Formula; Space group; System; Method; Remark; Result
Bi2Al4O9; No. 55; V_Al, Wyckoff 4e, x = 0, y = 0, z = 0.26; r2SCAN with HSE06 band edges; further charges may be stable; "E(3−/2−) - E_VBM 2.20 eV; E_CBM - E(3−/2−) 1.90 eV"
MgHgSn2As4; No. 82; H_i; r2SCAN+rVV10 with HSE06 band edges; -; "E(0/+) - E_VBM 0.45 eV; donor ionization energy (0/+) 0.00 eV"
NaRhZrO4; No. 74; Mg_Na; r2SCAN with HSE06 band edges; -; "E(0/+) - E_VBM 1.96 eV; donor ionization energy (0/+) 1.12 eV"
Al4SiO8; No. 12; V_Si; r2SCAN with HSE06 band edges; further charges may be stable; "E(4−/3−) - E_VBM 4.34 eV; E_CBM - E(4−/3−) 2.29 eV"
monoclinic ZrO2; No. 14; C_O; HSE06; the host may rearrange around C_O(+4); "E(3+/4+) - E_VBM 2.59 eV; E_CBM - E(3+/4+) 2.61 eV"
InTe; R-3m; In vacancy; r2SCAN+rVV10 with HSE06 band edges; further charges may be stable; "acceptor ionization energy (−/0) 0.03 eV; E_CBM - E(−/0) 0.93 eV"
rutile SnO2; No. 136; (In_Sn–Ga_Sn) defect complex; PBE0; -; E(2−/−) - E_VBM 1.75 eV
ZnBeTe2; No. 31; Zn_Te, Wyckoff position 2a (0, 0.86, 0.23); r2SCAN+rVV10 with HSE06 band edges; -; "E(+/2+) - E_VBM 0.34 eV; E_CBM - E(+/2+) 2.28 eV; E(0/+) - E_VBM 0.80 eV; donor ionization energy (0/+) 1.83 eV; acceptor ionization energy (−/0) 1.34 eV; E_CBM - E(−/0) 1.28 eV"
InBr3; R-3; Br vacancy; HSE06; -; "E(−/+) - E_VBM 2.88 eV; E_CBM - E(−/+) 0.93 eV"
ZnGeAsP; No. 9; V_As; HSE06; further charges may be stable; "E(0/+) - E_VBM 0.28 eV; donor ionization energy (0/+) 1.33 eV; acceptor ionization energy (−/0) 0.61 eV; E_CBM - E(−/0) 1.00 eV"
BaMg5As4; P-3m1; Mg vacancy, site 2d at 1/3 2/3 0.66; HSE06; further charges may be stable; "E(2−/4+) - E_VBM 0.05 eV; E_CBM - E(2−/4+) 1.33 eV"
Y2Mo3O12; No. 113; Co_Mo, Wyckoff 4e, x = 0.21, y = 0.71, z = 0.64; r2SCAN with HSE06 band edges; -; "E(3−/2−) - E_VBM 4.82 eV; E_CBM - E(3−/2−) 0.20 eV"
Ag2SeF6; P42/mnm; Ag vacancy; r2SCAN with HSE06 band edges; "further charges may be stable; By its imaginary polar vibration the perfect crystal would distort at 0 K, and these numbers are for the undistorted form; Its formation energy is below zero at every Fermi level, so either the crystal takes up this defect in bulk, or a competing phase that would limit it isn't listed"; "acceptor ionization energy (−/0) 2.13 eV; E_CBM - E(−/0) 2.04 eV"
SrY2O4; No. 63; Sr_Y; HSE06; further charges may be stable; "E(0/+) - E_VBM 0.17 eV; donor ionization energy (0/+) 4.53 eV; acceptor ionization energy (−/0) 0.67 eV; E_CBM - E(−/0) 4.03 eV"
AlN; -; P_Al; HSE06; -; "E(0/2+) - E_VBM 4.03 eV; E_CBM - E(0/2+) 1.57 eV; E(2−/0) - E_VBM 4.75 eV; E_CBM - E(2−/0) 0.85 eV; E(4−/2−) - E_VBM 5.57 eV; E_CBM - E(4−/2−) 0.03 eV"
Sr2AlGeP; P21/m; Sr vacancy, site 2e at 0.18 0.25 0.4; r2SCAN+rVV10 with HSE06 band edges; -; "E(2−/0) - E_VBM 0.20 eV; E_CBM - E(2−/0) 0.49 eV"